Relaxed structures from a DFT study of SiH3Cl adsorbed on Si-terminated tetragonal WSi2(112) precovered with 6.4 Br per nm²

They can include metastable forms and reference structures, such as a clean host or a free molecule. Learned potentials proposed many of the starting structures, and made any amorphous part.

A slab (Br8ClH3Si61W24), relaxed in rev-vdW-DF2 with the first 48 atoms held:
97
Lattice="12.8777 0 0 -3.2607 9.6582 0 0 0 27.5" pbc="T T F"
Si 3.079 3.092 6
Si 9.518 3.092 6
Si -0.154 6.311 6
Si 6.285 6.311 6
Si 3.051 9.531 6
Si 9.49 9.531 6
Si 5.51 2.3 6.67
Si 11.949 2.3 6.67
Si 2.276 5.519 6.67
Si 8.715 5.519 6.67
Si -0.957 8.739 6.67
Si 5.482 8.739 6.67
W 1.479 1.485 7.322
W 7.918 1.485 7.322
W 4.685 4.705 7.322
W 11.124 4.705 7.322
W 1.451 7.924 7.322
W 7.89 7.924 7.322
Si 3.887 0.671 7.973
Si 10.326 0.671 7.973
Si 0.654 3.89 7.973
Si 7.093 3.89 7.973
Si 3.86 7.109 7.973
Si 10.299 7.109 7.973
Si 3.085 3.098 8.643
Si 9.524 3.098 8.643
Si -0.148 6.317 8.643
Si 6.29 6.317 8.643
Si 3.057 9.537 8.643
Si 9.496 9.537 8.643
W 5.493 2.283 9.294
W 11.932 2.283 9.294
W 2.26 5.503 9.294
W 8.699 5.503 9.294
W -0.973 8.722 9.294
W 5.465 8.722 9.294
Si 1.462 1.468 9.946
Si 7.901 1.468 9.946
Si 4.668 4.688 9.946
Si 11.107 4.688 9.946
Si 1.435 7.907 9.946
Si 7.874 7.907 9.946
Si 3.893 0.676 10.616
Si 10.332 0.676 10.616
Si 0.66 3.896 10.616
Si 7.099 3.896 10.616
Si 3.866 7.115 10.616
Si 10.304 7.115 10.616
W 3.094 3.094 11.252
W 9.506 3.101 11.257
W -0.168 6.31 11.268
W 6.291 6.297 11.284
W 3.066 9.541 11.261
W 9.492 9.519 11.278
Si 5.506 2.297 11.882
Si 11.911 2.296 11.906
Si 2.296 5.51 11.865
Si 8.641 5.565 11.901
Si -0.972 8.724 11.879
Si 5.5 8.741 11.893
Si 7.928 1.506 12.627
Si 11.26 4.638 12.607
Si 1.472 1.451 12.763
Si 4.667 4.666 12.759
Si 1.433 7.895 12.771
Si 7.894 7.913 12.834
W 3.904 0.671 13.118
W 0.727 3.903 13.136
W 3.854 7.13 13.113
W 10.334 0.708 13.196
W 10.359 7.163 13.24
W 7.106 3.827 13.271
Si 3.044 9.482 13.846
Si 3.08 3.034 13.857
Si -0.103 6.25 13.869
Si 6.152 6.52 13.869
Si 9.489 9.493 13.879
Si 9.424 4.779 14.02
Si 5.529 2.148 14.503
Si -0.575 2.165 14.498
Si 2.382 5.54 14.482
Si -0.674 8.679 14.486
Si 5.415 8.863 14.541
Si 9.177 2.514 14.57
Br 6.576 5.082 15.662
Br 9.839 6.315 15.789
Br 5.242 2.05 16.748
Br -0.31 2.311 16.747
Br 2.383 5.501 16.74
Br -0.632 8.682 16.745
Br 8.904 2.512 16.817
Br 5.226 8.499 16.773
H 8.54 8.911 16.77
Si 8.507 8.972 18.258
H 10.711 0.231 18.75
H -3.039 9.335 18.807
Cl 8.068 7.051 18.935

A slab (Br8ClH3Si61W24), relaxed in rev-vdW-DF2 with the first 48 atoms held:
97
Lattice="12.8777 0 0 -3.2607 9.6582 0 0 0 27.5" pbc="T T F"
Si 3.079 3.092 6
Si 9.518 3.092 6
Si -0.154 6.311 6
Si 6.285 6.311 6
Si 3.051 9.531 6
Si 9.49 9.531 6
Si 5.51 2.3 6.67
Si 11.949 2.3 6.67
Si 2.276 5.519 6.67
Si 8.715 5.519 6.67
Si -0.957 8.739 6.67
Si 5.482 8.739 6.67
W 1.479 1.485 7.322
W 7.918 1.485 7.322
W 4.685 4.705 7.322
W 11.124 4.705 7.322
W 1.451 7.924 7.322
W 7.89 7.924 7.322
Si 3.887 0.671 7.973
Si 10.326 0.671 7.973
Si 0.654 3.89 7.973
Si 7.093 3.89 7.973
Si 3.86 7.109 7.973
Si 10.299 7.109 7.973
Si 3.085 3.098 8.643
Si 9.524 3.098 8.643
Si -0.148 6.317 8.643
Si 6.29 6.317 8.643
Si 3.057 9.537 8.643
Si 9.496 9.537 8.643
W 5.493 2.283 9.294
W 11.932 2.283 9.294
W 2.26 5.503 9.294
W 8.699 5.503 9.294
W -0.973 8.722 9.294
W 5.465 8.722 9.294
Si 1.462 1.468 9.946
Si 7.901 1.468 9.946
Si 4.668 4.688 9.946
Si 11.107 4.688 9.946
Si 1.435 7.907 9.946
Si 7.874 7.907 9.946
Si 3.893 0.676 10.616
Si 10.332 0.676 10.616
Si 0.66 3.896 10.616
Si 7.099 3.896 10.616
Si 3.866 7.115 10.616
Si 10.304 7.115 10.616
W 3.085 3.077 11.282
W 9.503 3.091 11.269
W -0.139 6.321 11.262
W 6.287 6.299 11.275
W 3.04 9.54 11.258
W 9.505 9.534 11.252
Si 5.436 2.344 11.901
Si 11.968 2.291 11.865
Si 2.295 5.521 11.892
Si 8.7 5.504 11.879
Si -0.96 8.736 11.882
Si 5.445 8.735 11.908
Si 8.054 1.419 12.611
Si 1.462 7.945 12.628
Si 1.46 1.446 12.759
Si 4.688 4.691 12.832
Si 11.105 4.677 12.773
Si 7.883 7.889 12.765
W 10.399 0.683 13.136
W 0.649 3.91 13.114
W 10.316 7.11 13.116
W 7.152 3.945 13.24
W 3.869 7.146 13.195
W 3.901 0.608 13.272
Si -0.16 6.261 13.847
Si 9.568 3.033 13.871
Si 2.948 3.293 13.867
Si 6.282 6.275 13.872
Si 9.492 9.473 13.857
Si 6.216 1.564 14.024
Si 12.05 2.323 14.483
Si 8.989 5.469 14.488
Si 2.223 5.635 14.534
Si -0.935 8.582 14.503
Si 5.844 8.603 14.507
Si 2.715 8.955 14.568
Br 3.358 1.853 15.667
Br 6.628 3.104 15.799
Br 12.046 2.285 16.74
Br 8.99 5.498 16.738
Br -1.223 8.478 16.747
Br 6.11 8.697 16.746
Br 2.029 5.278 16.778
Br 2.442 8.946 16.816
H 5.335 5.614 17.058
Si 4.98 5.504 18.499
H 4.392 4.168 18.787
H 4.079 6.604 18.923
Cl 6.728 5.661 19.609

A slab (Br8ClH3Si61W24), relaxed in rev-vdW-DF2 with the first 48 atoms held:
97
Lattice="12.8777 0 0 -3.2607 9.6582 0 0 0 27.5" pbc="T T F"
Si 3.079 3.092 6
Si 9.518 3.092 6
Si -0.154 6.311 6
Si 6.285 6.311 6
Si 3.051 9.531 6
Si 9.49 9.531 6
Si 5.51 2.3 6.67
Si 11.949 2.3 6.67
Si 2.276 5.519 6.67
Si 8.715 5.519 6.67
Si -0.957 8.739 6.67
Si 5.482 8.739 6.67
W 1.479 1.485 7.322
W 7.918 1.485 7.322
W 4.685 4.705 7.322
W 11.124 4.705 7.322
W 1.451 7.924 7.322
W 7.89 7.924 7.322
Si 3.887 0.671 7.973
Si 10.326 0.671 7.973
Si 0.654 3.89 7.973
Si 7.093 3.89 7.973
Si 3.86 7.109 7.973
Si 10.299 7.109 7.973
Si 3.085 3.098 8.643
Si 9.524 3.098 8.643
Si -0.148 6.317 8.643
Si 6.29 6.317 8.643
Si 3.057 9.537 8.643
Si 9.496 9.537 8.643
W 5.493 2.283 9.294
W 11.932 2.283 9.294
W 2.26 5.503 9.294
W 8.699 5.503 9.294
W -0.973 8.722 9.294
W 5.465 8.722 9.294
Si 1.462 1.468 9.946
Si 7.901 1.468 9.946
Si 4.668 4.688 9.946
Si 11.107 4.688 9.946
Si 1.435 7.907 9.946
Si 7.874 7.907 9.946
Si 3.893 0.676 10.616
Si 10.332 0.676 10.616
Si 0.66 3.896 10.616
Si 7.099 3.896 10.616
Si 3.866 7.115 10.616
Si 10.304 7.115 10.616
W 3.093 3.095 11.253
W 9.506 3.102 11.258
W -0.168 6.31 11.271
W 6.29 6.297 11.278
W 3.067 9.54 11.264
W 9.493 9.519 11.268
Si 5.506 2.297 11.883
Si 11.913 2.297 11.909
Si 2.296 5.51 11.867
Si 8.642 5.564 11.899
Si -0.971 8.724 11.878
Si 5.5 8.741 11.892
Si 7.93 1.505 12.628
Si 11.258 4.638 12.614
Si 1.471 1.451 12.764
Si 4.665 4.664 12.759
Si 1.434 7.896 12.776
Si 7.889 7.911 12.828
W 3.903 0.67 13.118
W 0.725 3.902 13.142
W 3.858 7.129 13.117
W 10.338 0.709 13.188
W 10.356 7.168 13.236
W 7.106 3.828 13.273
Si 3.082 3.032 13.859
Si -0.106 6.252 13.873
Si 6.159 6.501 13.864
Si 3.053 9.476 13.853
Si 9.486 9.495 13.858
Si 9.416 4.794 14.027
Si 5.542 2.13 14.502
Si -0.563 2.155 14.514
Si 2.387 5.535 14.483
Si -0.684 8.686 14.488
Si 5.461 8.841 14.539
Si 9.185 2.522 14.564
Br 6.549 5.059 15.668
Br 9.79 6.364 15.787
Br 5.248 2.028 16.749
Br 2.389 5.5 16.744
Br -0.679 8.705 16.745
Br -0.334 2.094 16.76
Br 8.906 2.532 16.814
Br 5.422 8.519 16.78
H 9.143 5.409 18.844
H 6.805 6.114 18.805
Cl 8.736 8.285 18.811
Si 8.152 6.381 19.379
H 8.108 6.326 20.863

A slab (Br8Si60W24), relaxed in rev-vdW-DF2 with the first 48 atoms held:
92
Lattice="12.8777 0 0 -3.2607 9.6582 0 0 0 27.5" pbc="T T F"
Si 3.079 3.092 6
Si 9.518 3.092 6
Si -0.154 6.311 6
Si 6.285 6.311 6
Si 3.051 9.531 6
Si 9.49 9.531 6
Si 5.51 2.3 6.67
Si 11.949 2.3 6.67
Si 2.276 5.519 6.67
Si 8.715 5.519 6.67
Si -0.957 8.739 6.67
Si 5.482 8.739 6.67
W 1.479 1.485 7.322
W 7.918 1.485 7.322
W 4.685 4.705 7.322
W 11.124 4.705 7.322
W 1.451 7.924 7.322
W 7.89 7.924 7.322
Si 3.887 0.671 7.973
Si 10.326 0.671 7.973
Si 0.654 3.89 7.973
Si 7.093 3.89 7.973
Si 3.86 7.109 7.973
Si 10.299 7.109 7.973
Si 3.085 3.098 8.643
Si 9.524 3.098 8.643
Si -0.148 6.317 8.643
Si 6.29 6.317 8.643
Si 3.057 9.537 8.643
Si 9.496 9.537 8.643
W 5.493 2.283 9.294
W 11.932 2.283 9.294
W 2.26 5.503 9.294
W 8.699 5.503 9.294
W -0.973 8.722 9.294
W 5.465 8.722 9.294
Si 1.462 1.468 9.946
Si 7.901 1.468 9.946
Si 4.668 4.688 9.946
Si 11.107 4.688 9.946
Si 1.435 7.907 9.946
Si 7.874 7.907 9.946
Si 3.893 0.676 10.616
Si 10.332 0.676 10.616
Si 0.66 3.896 10.616
Si 7.099 3.896 10.616
Si 3.866 7.115 10.616
Si 10.304 7.115 10.616
W 3.093 3.095 11.253
W 9.507 3.102 11.258
W -0.169 6.31 11.272
W 6.291 6.296 11.278
W 3.067 9.54 11.265
W 9.494 9.519 11.267
Si 5.506 2.296 11.883
Si 11.914 2.298 11.908
Si 2.295 5.51 11.867
Si 8.642 5.563 11.898
Si -0.971 8.724 11.878
Si 5.5 8.741 11.892
Si 7.93 1.506 12.629
Si 11.256 4.639 12.616
Si 1.472 1.451 12.764
Si 4.664 4.662 12.759
Si 1.435 7.897 12.777
Si 7.887 7.911 12.83
W 3.903 0.67 13.118
W 0.725 3.903 13.142
W 3.859 7.128 13.118
W 10.339 0.71 13.187
W 10.354 7.168 13.238
W 7.106 3.828 13.271
Si 3.08 3.032 13.859
Si -0.108 6.255 13.875
Si 6.157 6.494 13.863
Si 3.057 9.476 13.855
Si 9.486 9.496 13.856
Si 9.413 4.798 14.03
Si 5.541 2.131 14.501
Si -0.564 2.157 14.512
Si 2.388 5.535 14.484
Si -0.695 8.693 14.487
Si 5.475 8.832 14.539
Si 9.187 2.523 14.561
Br 6.55 5.058 15.666
Br 9.785 6.367 15.797
Br 5.244 2.028 16.747
Br 2.386 5.505 16.743
Br -0.686 8.719 16.745
Br -0.34 2.094 16.758
Br 8.898 2.524 16.807
Br 5.479 8.505 16.782
